DFT results

Crystal & Space group & Method & Calculated electronic band gap [eV] \\
\hline
Zn4P6N12Te & I-43m & HSE06 & 5.8 \\
SnTiSe4 & P2/m, monoclinic & r²SCAN+rVV10 & 0.0 \\
RhTaB3 & Cmcm, orthorhombic & r2SCAN & 0.0 \\
BaBi15Ti12O48 & P1 & r2SCAN & 0.2 \\
Fe2TlKCl8 & C2/m, monoclinic & HSE06 & 3.3 \\
C6H6IN & P32 & HSE06 & 4.0 \\
TaMgBa2O6 & Fm-3m, cubic & HSE06 & 0.0 \\
TiMgYS4 & Imma, orthorhombic & HSE06 & 1.7 \\
C10H16Cl2Si2 & P21/c, monoclinic & HSE06 & 5.3 \\
Ti3LiCl8 & Cm, monoclinic & HSE06 & 0.8 \\
PtRh5Ni6 & Immm, orthorhombic & r2SCAN & 0.0 \\
GaIn4Zr5 & P4/mmm, tetragonal & r2SCAN & 0.0 \\
PtZnF6 & R-3, rhombohedral & HSE06 & 4.4 \\
Bi4P6Se18 & P-1, triclinic & r²SCAN+rVV10 & 1.6 \\
AgPt4Ni & P4/mmm, tetragonal & r2SCAN & 0.0 \\
PbCu4(SeO3)4Br2 & C2/c & HSE06 & 2.6 \\